Computed values

- surface reaction BHOH_ads → BOH_ads + H_ads on single-crystal Ru(0001): optB88-vdW//rev-vdW-DF2 (remark: the same calculation in rev-vdW-DF2 missed its lab check; a bond is so stretched that an adsorbate may be little more than its pieces) intrinsic activation energy of the surface step, from the adsorbed reactant 0.00 eV
- bare Si(100) in the p(2×2) buckled-dimer reconstruction, N atom (in C4H13N2Si; bonded to 2 C and Si, and to Si of the surface) of reacted SiH(NMe2)3 (split into C4H13N2Si (on Si) and C2H6N (on Si)), coverage 0.85 per nm²: r2SCAN ΔSCF on r2SCAN+rVV10 geometries (remark: its lab check passed, but had no case like this; other products may be lower) N 1s BE (vs. E_vac of the adsorbate-free surface, one-point calibration to experiment) 405.25 eV
- gaseous dichloro(methyl)aluminium (AlMeCl2), Al atom (bonded to C and 2 Cl), isolated molecule: PBEsol ΔSCF on r2SCAN+rVV10 geometries (remark: its lab check passed, but lacked some of these elements; its calibration, in a metal, may not carry over) binding energy Eb of the aluminum 2p3/2 level with respect to the vacuum level on a scale anchored to one measured peak 81.39 eV
- As in place of one Ti atom 1.0 Å below the Si-terminated C54-TiSi2(111) surface, axes a < b < c, As relaxes off the site: rev-vdW-DF2 (remark: this method missed its lab check on pure metals; the clean surface is partly reconstructed) substitutional impurity formation energy (μ_As set by gaseous AsH3 minus 3/2 H2, μ_Ti by bulk solid Ti) 1.20 eV, energy of segregation from the corresponding site 4.7 Å deep to this site (negative if favorable) -2.21 eV
- α-cristobalite SiO2(101) with 4.9 single silanols per nm², C atom (in C3H8Si; bonded to 3 H and Si; one of 2 alike) of the adsorbed product of the step O-SiMe3* + H → O-SiMe2(CH2)* + H2 (earlier: SiMe3(NMe2) binds at O-H and loses NMe2 as HNMe2), coverage 0.61 per nm²: r2SCAN on r2SCAN+rVV10 geometries (remark: the product may have lower forms) Bader charge on C in the ground state -0.78 e, Q_Bader of C (final state, incl. core-hole charge) -1.41 e, ΔN_Bader of the adsorbate (core-hole state minus ground state, overestimates charge transfer) 0.07
- Al0.25Ga0.75N(0001) with an overlayer of Al2O3, mean line of the regular Al atoms inside the amorphous Al2O3 in a stack: r2SCAN ΔSCF on HSE06 geometries (remark: one small model of the interface; the glass has partly ordered; the frozen core made Al's shifts 12% off in test molecules; includes this model's interface dipole) EB − ⟨EB⟩ for Al 2p (average taken inside the Al0.25Ga0.75N) 1.30 eV
- surface reaction TiCl3_ads → TiCl2_ads + Cl_ads on TiN(100), N/Ti termination: optB88-vdW//rev-vdW-DF2 (remark: the same calculation in rev-vdW-DF2 missed its lab check) intrinsic activation energy of the surface step, from the adsorbed reactant 0.87 eV
- a-InGaZnO4 model prepared by cooling at 270 K/ps, O atom (bonded to 2 In and 1 Zn at 1.87 to 2.15 Å), defect-free, quenched sample 5: r²SCAN (remark: such values missed their lab check; a learned potential made the glass) ¹⁷O quadrupolar coupling constant C_Q 2.67 MHz, electric-field-gradient (EFG) asymmetry η 0.07
- Mo(PF)F2* fragmentation step giving MoF2* + PF* on an Mo(110) slab: harmonic transition-state theory on r2SCAN+rVV10//rev-vdW-DF2 (remark: the same calculation in rev-vdW-DF2 missed its lab check on barriers) log10 of the forward rate coefficient in s⁻¹ at 200 °C 8.2, log10 of the forward rate coefficient in s⁻¹ at 300 °C 9.0, log10 of the forward rate coefficient in s⁻¹ at 400 °C 9.5, log10 of the reverse rate coefficient in s⁻¹ per surface site at 300 °C, for unit coverages of the reacting species 5.9
- bare Cu(111), reaction [C6H5S]* + Ru(tmm)(CO)3 → [C6H5S]Ru(tmm)(CO)2* + CO (Ru(tmm)(CO)3 = tricarbonyl(trimethylenemethane)ruthenium) at a full inhibitor layer of benzenethiol (bound by PhSH → C6H5S* + ½ H2; 5.4 per nm²), less one molecule per cell,, 1.48 nm² cell, gas at 10 Pa: transition-state theory on rev-vdW-DF2//r2SCAN+rVV10 (remark: not checked against measurements; a lower path may exist; from a constrained structure, not a true saddle; the final products' energy is unknown; with estimated vibrations) log10(r_net / s⁻¹) per site at 150 °C, competing reactions neglected -53.0, log10(r_net / s⁻¹) per site at 250 °C, competing reactions neglected -43.0, log10(r_net / s⁻¹) per site at 350 °C, competing reactions neglected -36.2
- the gas-phase dissociation FeBr2(CO)2⁺ → FeBr(CO)2 + Br⁺: ωB97M-V//ωB97X-D3(BJ) (remark: not checked against measurements; a ground state's spin is unsure) ΔE of dissociation at 0 K 5.48 eV
- anatase modification of TiO2, (100) film at +2% biaxial strain, space group Imma, the ideal anatase cell's axes: r2SCAN+rVV10 (remark: not checked against measurements) a-axis lattice constant 3.713 Å, unit-cell dimension b 3.850 Å, unit cell parameter c 9.719 Å, Vf.u. 34.73 Å³
- alpha-stannous oxide, Y-on-Sn substitution: r2SCAN+rVV10 with HSE06 band edges (remark: a further charge may be stable; this method missed its lab check) highest stable charge q 1 e, lowest stable defect charge state 0.00 e
- reaction Sr(OH)⁺(g) → Sr⁺(g) + OH(g): ωB97M-V//ωB97X-D3(BJ) (remark: not checked against measurements) ΔE of dissociation at 0 K 4.70 eV
- divanadium nitride in P-31m, H bound to the N vacancy, the lowest of the inequivalent N sites: r2SCAN+rVV10 on rescaled r2SCAN geometries (remark: not checked against measurements) log10 of the vacancy concentration per host atom required to trap 50% of the H at 100 °C -9.0, log10 of the vacancy concentration per host atom required to trap 50% of the H at 400 °C -5.2, log10 of the vacancy concentration per host atom required to trap 50% of the H at 800 °C -3.4
- cristobalite-like GeSe2 in I-42d, C on Se's site: HSE06 zero-phonon energy for hole capture at a centre of charge -2 1.62 eV, reorganization energy for hole capture by the q = -2 defect 0.40 eV, average vibrational quantum for hole capture by a center of charge -2 29 meV, Huang–Rhys factor (lower bound) for hole capture in the -2 charge state 13.5, classical nonradiative hole-trapping barrier (defect charge -2 before capture) 0.94 eV, Eem (radiative h⁺ capture, initial charge -2) 1.22 eV